First-principles data

Compound & Symmetry & System & Method & Remark & Highest-frequency Γ mode without LO–TO splitting [1/cm] \\
\hline
monoclinic BeCdZn2Te4 & #8 & - & DFT-r2SCAN & without LO-TO splitting & 436 \\
WOF4 & I4 & - & vdW-DF2 & without LO-TO splitting & 838 \\
monoclinic Te4Sb3AsSe2 & #8 & - & r2SCAN+D3(BJ) & without LO-TO splitting & 195 \\
monoclinic K2CaIBr3 & #8 & +3% uniaxial strain parallel to [010] & DFT-PBEsol & without LO-TO splitting & 201 \\